DFT results

## RhPtNiAl3 (space group P4mm)
DFT-PBEsol results
heat of formation: -0.9 eV per atom

## NiSe (space group P-3m1), two-dimensional crystal, N = 2 layers
hybrid DFT (HSE06) results
work function Φ: 5.0 eV

## ordered CoNiGe0.5Si1.5 (space group Fmm2), (110) slab, film thickness 4.4 Å
hybrid DFT (HSE06) results
remark: doubtful: it includes the strain energy of another functional's geometry
surface formation energy: 1.1 J/m²

## RhCo3Pt2 (space group P-3m1), (10-10) surface, 9.2 Å film
DFT-PBEsol results
work function Φ: 5.0 eV

## LaRhSn3 (space group I4mm), (100) surface, 4.7 Å film
DFT-PBEsol results
surface formation energy: 0.9 J/m²

## Ni, substitutional Zr atom (Zr_Ni), 1 in every 27 substituted
DFT (r2SCAN) results
electronic DOS in a window of about ±0.4 eV centered on the Fermi energy: 1.138 states/eV per atom
DOS spin polarization near EF: -71.95 %
net μ_spin per cell: 16.84 Bohr magnetons
maximum site-projected spin moment: 0.855 Bohr magnetons

## VMnRuCo (space group F-43m), W substituting for Mn (W_Mn), 1 in every 8 substituted
DFT-PBEsol results
length of lattice vector a: 5.836 Å
average bond length at the dopant site (8 nearest neighbors): 2.525 Å
lattice volume change on a per-atom basis: 1.248 %

## LiAg3Cd2Ge2Se6Te2 (space group P1)
hybrid DFT (HSE06) results
average volume per atom: 28 Å^3/atom

## Ga3TeSeS (space group Cm), two-dimensional crystal, N = 2 layers
HISS+SOC results
remark: doubtful
ionisation energy: 5.5 eV

## Hf2MnAu9 (space group P4/mmm)
DFT (LDA) results
magnetic moment per atom: 0.4 μB/atom

## HfFeIn5 (space group Pmmm), neutral Hf vacancy defect (Vac_Hf), 28-atom simulation cell, with respect to the elemental phases
r2SCAN+rVV10 results
remark: doubtful: it includes the strain energy of another functional's geometry
defect formation enthalpy ΔHf: 0.1 eV

## WNi2 (space group P6/mmm)
MEAM (force field) results
min. optical phonon freq. at Γ (imag. as negative): 234.7 cm⁻¹